Computed values

| Compound | System | Theory | Remark | Relative enthalpy at 298 K (vs. separated reactants) [kJ/mol] |
|---|---|---|---|---|
| intermediate in the gas-phase ligand metathesis MoO2Cl2 + BBr3 → MoO2BrCl + BBr2Cl | singlet, with both the old and the new bonds | PW6B95-D3(BJ)//ωB97X-D3(BJ) | not checked against measurements | 23.6 |
| association complex formed by SiH2Br2 and AlH3 in the gas phase before they exchange ligands to yield SiH3Br and AlH2Br | singlet | PBE0-D3(BJ)//ωB97X-D3(BJ) | not checked against measurements | -39.8 |